DFT results

Compound & Space group & System & Method & Substitution energy E$_{sub}$ [eV] \\
\hline
TaZr$_{5}$N$_{6}$ & #6 & As at the N position (next to 1 Ta and 5 Zr), 1 in 12 & HSE06 hybrid DFT & 4.86 \\